With r2SCAN meta-GGA, we obtain for TaIr [Cmmm, #65] a lowest optical phonon at the zone centre (negative if imaginary) of 41.36 cm⁻¹.